Computed values

With DFT-LDA, we obtain for InAl2GaAs2Sb2 (space group Pm) an E_mix (ref. InGa3As2Sb2 and InAl3As2Sb2, both Pm) of 2.923 meV atom⁻¹.